formula & space group & functional & remark & SrCl₂–BaCl₂ mixing energy (Fm3̄m endmembers as reference) [meV/atom] \\
\hline
SrBa₃Cl₈ & Pm3̄m & revTPSS & doubtful: it includes the strain energy of another functional's geometry & 5.065 \\